{"compound": "Fe₂SeTe", "space_group": "Pmmn", "system": "(100)-oriented surface, thickness t = 7.8 Å", "method": "DFT-LDA", "work function [eV]": 4.72}
{"compound": "HfW2TiO8", "space_group": "Cmmm", "system": "(010) surface, 3.4 Å film", "method": "DFT (PBEsol)", "work function [eV]": 4.72}
{"compound": "Sn", "system": "(001) slab, thickness: approx. 9 Å", "method": "DFT-LDA", "work function [eV]": 4.13}
{"compound": "SnGeSb2", "space_group": "I-42d", "system": "(110) surface, 8.6 Å film", "method": "r2SCAN meta-GGA", "work function [eV]": 4.29}